Task: estimate the r2SCAN result for Ga3NbZr4 [#140].
Answer: net moment 0.00 μB/atom

Q: What does r2SCAN give for IrCoS4 [#14]?
A: The mean Bader charge (Co) is 0.75 e, the mean Bader charge (Ir) is 0.57 e and the mean Bader charge (S) is -0.33 e.

Task: estimate the r2SCAN+rVV10 result for the 119Sn Mössbauer spectrum of SnHfK2Te4 [#10].
Answer: isomer shift against CaSnO3 or SnO2 (Sn) 3.56 mm/s, quadrupole splitting (Sn) -0.17 mm/s, field gradient Vzz (Sn) 2.09 ×10²¹ V/m² and field gradient's asymmetry (Sn) 0.21

Q: What does r2SCAN give for Fe9Ta2Hf [#166]?
A: The mean Bader charge (Hf) is 1.63 e, the mean Bader charge (Ta) is 0.90 e and the mean Bader charge (Fe) is -0.38 e.

Task: estimate the r2SCAN+rVV10 result for orthorhombic PbCsBr3 [#62].
Answer: mean electron mass 0.71 m_e

Task: estimate the r2SCAN result for Cs2Pa3OsO12 [R-3m].
Answer: field gradient Vzz (Cs) 0.79 ×10²¹ V/m², field gradient's asymmetry (Cs) 0.14, quadrupole coupling size (Cs) 0.065 MHz and highest NQR line (Cs) 0.014 MHz

Task: estimate the r2SCAN result for ZrCaGeO5 [#15].
Answer: mean Bader basin volume (Ca) 12.7 Å³, mean Bader basin volume (Zr) 9.9 Å³, mean Bader basin volume (Ge) 7.9 Å³ and mean Bader basin volume (O) 15.3 Å³

Q: What does r2SCAN shifted to the HSE06 gap give for SrReN3 [C2/c]?
A: The refractive index at long wavelengths is 2.46, the electronic permittivity is 6.03, the refractive index at 589 nm is 2.65, the birefringence at long wavelengths is 0.153, the birefringence at 589 nm is 0.234 and the Abbe number is 8.3.